Formula & Space group & Case & Theory & Remark & Result \\
\hline
CHNH(a) → CNH(a) + H(a) on the Ru(10$\bar{1}$1) facet & - & - & optB88-vdW//rev-vdW-DF2 & not checked against measurements & energy change of the surface reaction, each species adsorbed on its own 0.04 eV \\
GaN(0001)–Al$_2$O$_3$ interface structure & - & O atom (bonded to 3 Al at 1.84 to 1.90 Å; 4.2 Å from the defect's centre; 5.3 Å into the amorphous Al2O3 from the interface at the N face (000-1) of GaN) at an O vacancy (charge +2; 4.8 Å into the amorphous Al2O3 from the interface at the Ga face (0001) of GaN) in a stack & r²SCAN ΔSCF on HSE06 geometries & atoms' shifts narrowly missed their lab check; one small model of the interface; the glass has partly ordered; includes a wider rearrangement of the stack & O 1s core-level shift relative to the same atom in the defect-free structure 1.09 eV \\
gas-phase dissociative ionization e⁻ + LaCl3(SMe2) → LaCl3 + Me2S⁺ + 2 e⁻ & - & - & PBE0-D3(BJ)//ωB97X-D3(BJ) & not checked against measurements & thermochemical onset at 0 K 9.55 eV \\
Y$_2$Al & Pnma, No. 62 & r²SCAN geometry, b < a < c setting & r²SCAN with spin–orbit coupling + Boltzmann transport with a constant mean free path & not checked against measurements & transverse orbital magnetoresistance Δρ/ρ at Bλ = 100 T nm (averaged over three axes) 2.0 %; transverse orbital magnetoresistance Δρ/ρ at Bλ = 1000 T nm (averaged over three axes) 46 %; longitudinal orbital MR (three-axis average, field × mean free path = 100 T nm) 0.55 %; longitudinal orbital MR (three-axis average, field × mean free path = 1000 T nm) 7.3 % \\
Si-O hydrolysis in Si(OSiH$_3$)$_2$(NH$_2$)-OSiH$_3$ (SiON cluster model, aqueous, H$_3$PO$_4$-assisted) & - & 1 M etchant, 3 more waters treated explicitly, associative channel & r²SCAN-D4/SMD//B3LYP-D4 & this method missed its lab check; the change with temperature is unreliable & lg(k/s⁻¹) per bond from Eyring theory at 80 °C and c(etchant) = 1 mol/L 6.9; lg(k/s⁻¹) per bond from Eyring theory at 160 °C and c(etchant) = 1 mol/L 6.0 \\
β-silicon nitride & P6$_3$/m, No. 176 & Ge at the Si position, charge -1, spin 1/2, about Cs symmetry, nucleus: Si with 4 N at 1.71 to 1.74 Å, 5.88 Å from the atom with the most spin, mean of 2 alike & r²SCAN on HSE06 geometries & this charge is never the stable one & site spin magnetisation (Voronoi-cell integration) 0.006 electrons \\
amorphous In-Ga-Zn-O (In:Ga:Zn = 1:2:1) & - & O atom (neighbours Zn at 1.97 Å (which has 4 O), Ga at 1.99 Å (3 O), In at 2.11 Å (6 O), In at 2.43 Å (6 O); 3.01 Å from the defect) at an O vacancy (charge +1; the missing O was bonded to 3 Ga; nearest metals Ga at 1.7 Å, Ga at 2.7 Å, Ga at 3.2 Å, Zn at 3.3 Å and Zn at 3.4 Å) & HSE06 on r²SCAN geometries & a learned potential made the glass; this form is never the stable one in HSE06 & N$_s$↑ − N$_s$↓ in the atom's PAW sphere 0.010 electrons; on-site p spin magnetisation within the PAW radius 0.041 electrons \\
amorphous-phase Si$_4$O$_5$N$_2$ & - & reaction Si-O + HF → Si-F + H-O of one molecule with one Si-O bond, bond with min. E$_{TS}$ among those tested & r²SCAN on r²SCAN+rVV10 geometries & barely checked against measurements; a learned potential made the glass; probably about 0.2 eV too low, to judge by coupled cluster on molecules & transition-state energy above the molecule's lowest state beside the bond 0.65 eV \\
a-ZrO$_2$-coated a-SiO$_2$ & - & O atom (bonded to 4 Zr at 2.14 to 2.34 Å; 2.2 Å into the amorphous ZrO2 from the interface) in a stack & PBEsol ΔSCF on HSE06 geometries & atoms' shifts narrowly missed their lab check; one small model of the interface & ΔE$_B$(O 1s) referenced to the average line position inside the a-ZrO$_2$ layer -0.04 eV; O 1s XPS shift (initial-state part, referenced to the average peak position inside the amorphous ZrO$_2$ film) -0.02 eV; screening contribution to the O 1s binding energy shift relative to the average in the amorphous ZrO$_2$ interior -0.02 eV \\
free-standing ZrO$_2$ slab (parent phase: polar orthorhombic Pca21, orientation: (110), cation layers: 3) & - & polar axis ∥ c, adsorbate-free & LDA on r²SCAN+rVV10 geometries & not checked against measurements & E(parent bulk) − E(monoclinic P21/c bulk) 40.1 meV per cation \\
hafnium-doped rocksalt AlN, dopant site fraction 6.25%, compensating cation-vacancy site fraction 2.08% & - & fully relaxed Al$_{44}$Hf$_3$N$_{48}$ supercell, one special quasi-random structure & r²SCAN+rVV10 & this method missed its lab check & energy above the wurtzite phase 239.8 meV per formula unit \\
lone Bi atom on a substrate-free pristine InSe single layer & - & - & RPBE on r²SCAN+rVV10 geometries & not checked against measurements; assumes that the spin changes freely & cross-layer diffusion barrier starting at the landing site 1.92 eV \\